Computed values

At the HSE06 level, a (001)-cut slab of Ir6TiMg5 (~13 Å thick ({110} of the parent cubic lattice)) shows an electron work function of 4.01 eV. At the BEEF-vdW level, Ga6CuSr [P4/mmm] shows a DOS within ~0.4 eV of E_F of 0.246 states/eV per atom. According to r2SCAN, a neutral vacancy on the titanium sublattice (site 4 of 4) in Al11NbTi4 [P4mm] (supercell size: 64 atoms) has an average displacement of first-nearest-neighbor atoms away from the defect site of -0.037 angstrom and a largest displacement magnitude among host-lattice atoms of 0.070 angstrom. At the HSEsol level, a CuLaCaTe3(010) slab [P2_1/m] (8.6 Å thin film) shows a computed lowest direct band-gap energy E_dir of 2.034 eV. According to HSE06, Mn substituting for Cr in Cr2Rh [Fd-3m] (1 in 16) has a ΔE_sub of 1.04 eV. At the PBEsol level, Al4HgAg7 [C2/m] (well-separated dopants) shows a DOS within ~0.4 eV of E_F of 0.253 states/eV per atom. At the HSE06 level, a MnSi2(001) slab [I4/mmm] (7.3 Å thin film) shows a computed band gap of 0.00 eV. According to HSE06, Hf substituting for Mo (site 1 of 2) in MoN [P31c] (1 in 24) (remark: doubtful: the cells may differ in a second way, such as a distortion that only some of them made, so their differences needn't come from the stated change) has a DOS within ~0.4 eV of E_F of 0.286 states/eV per atom. According to r2SCAN, a Mg2SrAs2(10-11) slab [P-3m1] (10.1 Å thin film) has an ionisation energy of 3.96 eV. At the HSE06 level, Pd15Nb2HfSi3 [Cmmm] shows a DOS within ~0.4 eV of E_F of 0.448 states/eV per atom. At the HSEsol level, the (001) surface of ScPd [Cmcm] (8.9 Å film) shows a computed band gap of 0.00 eV. As measured, bulk ScPd (CsCl type, Pm-3m) has a band gap of 0 eV (a metal, no gap). According to v2-sregTM, Au2Cu [I4/mmm] has a computed band gap of 0.00 eV. According to SOGGA, the (11-20) surface of Co2Pd3Ni2 [R3m] (6.5 Å film) has an electron work function of 4.54 eV. According to r2SCAN+D3(BJ)+SOC, a Zn3Zr2Sc(110) slab [P4/mmm] (9.3 Å thin film) (remark: doubtful: it includes the strain energy of another functional's geometry) has a surface energy per unit area of 1.96 J m⁻². According to rVV10, Sr5BaS3I6 [Cm] has an atomic volume of 37.8 Å³ per atom. According to LDA, Ru substituting for Co in TaCoAl5 [P4/mmm] (1 in 4) has a DOS within ~0.4 eV of E_F of 0.470 states/eV per atom. According to LDA, a phosphorus-for-arsenic substitution (site 2 of 4) in Mn4As6S3 [R3m] (1-in-12 replacement) (remark: doubtful: the average over energy may be far from the value at the Fermi level itself, and can even change the other way) has a DOS within ~0.4 eV of E_F of 0.299 states/eV per atom. At the PET-MAD-S 1.6+D3(BJ) (machine-learned potential) level, PbSn3Os4V4Li4 [P-43m] shows a Voigt–Reuss–Hill shear modulus of 28.38 GPa, an aggregate Young's modulus Y (VRH) of 80.55 GPa, a frequency of the highest optical mode at Γ in the computed cell of 419.0 1/cm, a LiVOsSn–LiVOsPb mixing energy (F-43m endmembers as reference) of -1.421 meV/atom, a polycrystalline Poisson's ratio ν (Hill average) of 0.419 and a longitudinal sound velocity v_l (polycrystalline) of 4.324 km s⁻¹. According to HSE06, Sn4MnTeSe4 [I4/m] has a largest local spin magnetic moment μ_spin of 4.518 μ_B. At the SevenNet-0 (machine-learned potential) level, a Mn3P(100) slab [I-4] (8.8 Å thin film) shows a surface energy per unit area of 2.17 J m⁻². At the r2SCAN level, a Co2Fe2Mn3(11-20) slab [R-3m] (4.8 Å thin film) (remark: doubtful) shows a surface energy per unit area of 3.26 J m⁻². According to DSH, a neutral hydrogen interstitial in NaCs2AsBr6 [Fm-3m] (supercell size: 30 atoms) (remark: doubtful: the run may have ended in a false, metastable or unconverged electronic or spin state) has a computed max. energy gap near E_F of 2.713 eV, a computed HOMO-LUMO gap of 0.000 eV, a total spin moment per cell of 0.500 μ_B and a largest local spin magnetic moment μ_spin of 0.258 μ_B. According to MS1, a (110) film of SrTl (about 8 Å thick, with Li for the outermost Sr) has a DOS within ~0.2 eV of E_F of 0.691 states/eV per atom. According to HSE06+D3(BJ), Zn substituting for Bi (next to 3 Bi) in Bi3Te2S [P-3m1] (16.7% Zn) has a computed HOMO-LUMO gap of 0.000 eV. According to r2SCAN, a zinc-for-silicon substitution in D03 Mn3Si (1-in-8 replacement) (remark: doubtful: the cells may be in different spin or electronic states, so their differences needn't come from the stated change) has a lattice parameter a of 5.679 angstrom, a ⟨d⟩ from the doped site to its 8 NNs of 2.513 angstrom and a ΔV/V (per-atom volumes) of 5.988 %. At the r2SCAN level, an Ag5F4Br(100) slab [I4/m] (7.8 Å thin film) (remark: doubtful: the cells may differ in a second way, such as a distortion that only some of them made, so their differences needn't come from the stated change) shows an ionisation energy of 5.75 eV. At the r2SCAN level, Sn substituting for Ga (site 3 of 4) in Mg2ZnGa9 [P4/mmm] (1 in 18) (remark: doubtful: the cells may differ in a second way, such as a distortion that only some of them made, so their differences needn't come from the stated change) shows a lattice parameter a of 4.148 angstrom, a lattice parameter c of 12.68 angstrom, a ⟨d⟩ from the doped site to its 12 NNs of 3.065 angstrom and a ΔV/V (per-atom volumes) of 3.848 %. At the r2SCAN+D3(BJ) level, a sheet of ZrS3 [P21/m] (2 layers) shows an ionisation energy of 6.28 eV. According to LDA, an ordered Cs0.5Rb0.5BiS2(100) slab [C2] (19.6 Å thin film) has an ionisation energy of 4.99 eV. According to r2SCAN, a cobalt-for-zinc substitution in chalcopyrite ZnSiP2 (1-in-8 replacement) has a total spin moment per cell of 2.999 μ_B and a largest local spin magnetic moment μ_spin of 2.173 μ_B. According to r2SCAN, a BiPbK(10-10) slab [P6_3mc] (16.1 Å thin film) has a surface energy per unit area of 0.52 J m⁻². According to r2SCAN, a gallium-for-tin substitution in Sn2Ag4Se5 [C2/m] (1-in-6 replacement) has a DOS within ~0.4 eV of E_F of 0.413 states/eV per atom.